DFT results

According to EV93, hexagonal TiSiC2 (P63mc, no. 186) has a harmonic average of the effective mass of holes over crystal directions of 0.732 m_0.

According to DFT (r2SCAN), orthorhombic RhAsSe (Pca21, no. 29) (remark: doubtful) has a harmonic average of the effective mass of holes over crystal directions of 0.395 m_0.

According to AM05, hexagonal ordered Cs0.5Rb0.5ScO2 (P-6m2, no. 187) has a harmonic average of the effective mass of holes over crystal directions of 1.331 m_0.

According to hybrid DFT (HSE06), orthorhombic ordered CdS0.6Se0.2Te0.2 (Imm2, no. 44) (remark: doubtful) has a harmonic average of the effective mass of holes over crystal directions of 0.588 m_0.

At the DFT (r2SCAN) level, trigonal PdV2SrO8 (P-3, no. 147) shows a harmonic average of the effective mass of holes over crystal directions of 3.023 m_0.

According to DFT-PBEsol, orthorhombic SnSrO2 (Pmmn, no. 59) has a harmonic average of the effective mass of holes over crystal directions of 1.556 m_0.

At the mBEEF level, rhombohedral ordered AlP0.6Sb0.4 (R3m, no. 160) shows a harmonic average of the effective mass of holes over crystal directions of 0.310 m_0.

According to DFT-PBEsol, orthorhombic calcium trisulfide (Aea2, no. 41) has a harmonic average of the effective mass of holes over crystal directions of 0.606 m_0.

According to vdW-DF3-opt2, tetragonal MgSrO2 (P4/nmm, no. 129) (remark: doubtful) has a harmonic average of the effective mass of holes over crystal directions of 1.466 m_0.

According to HSE06+D3(BJ), monoclinic ordered Hf0.5Ti0.5NBr (P2/m, no. 10) has a harmonic average of the effective mass of holes over crystal directions of 0.886 m_0, a G_VRH of 29.30 GPa, a Hill-averaged Young's modulus of 76.56 GPa, a largest normal-mode wavenumber at the simulation cell's Brillouin-zone center of 743.8 cm⁻¹, a ΔE_mix vs. R-3m TiNBr and R-3m HfNBr of 18.00 meV atom⁻¹ and a Poisson's ratio from the Hill-averaged bulk and shear moduli of 0.306.

At the DFT (r2SCAN) level, orthorhombic ordered RbAuSe0.25S0.75 (Imm2, no. 44) shows a harmonic average of the effective mass of holes over crystal directions of 0.911 m_0, a largest normal-mode wavenumber at the simulation cell's Brillouin-zone center of 329.7 cm⁻¹ and a ΔE_mix vs. Cmcm RbAuS and Cmcm RbAuSe of 1.286 meV atom⁻¹.

According to mBJ, trigonal TlNaS (P3m1, no. 156) has a harmonic average of the effective mass of holes over crystal directions of 1.048 m_0.

According to PBEsol+SOC, trigonal Zn2CaP2 (P-3m1, no. 164) has a harmonic average of the effective mass of holes over crystal directions of 0.228 m_0.

At the DFT (r2SCAN) level, orthorhombic AgNaLa2Ba2S6 (Amm2, no. 38) shows a harmonic average of the effective mass of holes over crystal directions of 2.512 m_0 and a largest normal-mode wavenumber at the simulation cell's Brillouin-zone center of 309.8 cm⁻¹.

According to AM05, orthorhombic ordered SnMgS1.5Se0.5 (Pmm2, no. 25) (remark: doubtful: the gap is so narrow that the bands may be inverted) has a harmonic average of the effective mass of holes over crystal directions of 0.506 m_0.

At the mBJ level, tetragonal Ga4As2BiP (I-4, no. 82) shows a harmonic average of the effective mass of holes over crystal directions of 0.139 m_0.